{"formula": "orthorhombic Na2Pd3Se4", "sg": "Immm", "xc": "HSE06", "computed Eg (direct) [eV]": 1.58}
{"formula": "YSc2UO6", "sg": "Pmc21", "xc": "r2SCAN+U", "computed Eg (direct) [eV]": 1.62}
{"formula": "rhombohedral La3ScO6", "sg": "R3", "xc": "HSE06", "computed Eg (direct) [eV]": 5.78}
{"formula": "orthorhombic RbPbBr3", "sg": "Pnma", "xc": "HSE06", "computed Eg (direct) [eV]": 4.28}